Calculated properties

We ran r²SCAN on F on P's site in GaAl3P4 (P-43m) (an ordered alloy) and found that its distance from the F atom to its nearest neighbour, Al (charge 0) is 1.86 Å and its displacement of the F atom from the lattice site (charge 0) is 1.23 Å.